First-principles data

Formula, Symmetry, Functional, Volume [Å³/atom]
ScTi2B2O2, R-3m, r²SCAN+rVV10, 9.6
Na9Ca3O4, R-3m, r2SCAN, 23.9
CaUF6, Amm2, r²SCAN+U, 12.5
ThIrP, P-6m2, r2SCAN, 19.9